crystal; theory; result
the gas-phase reaction SeH(NHtBu) → SeH(NH2) + Me2C=CH2; PBE0-D3(BJ); "magnitude of the transition state's imaginary frequency 1175 cm-1; C-H distance in the transition state (breaking bond) 1.664 Å; N-C distance in the transition state (breaking bond) 1.564 Å; N-H distance in the transition state (forming bond) 1.150 Å"
the gas-phase reaction Si(OEt)4 + NH3 → Si(NH2)(OEt)3 + EtOH; PBE0-D3(BJ); "magnitude of the transition state's imaginary frequency 1100 cm-1; N-H distance in the transition state (breaking bond) 1.260 Å; Si-O distance in the transition state (breaking bond) 1.972 Å; O-H distance in the transition state (forming bond) 1.212 Å; Si-N distance in the transition state (forming bond) 1.866 Å"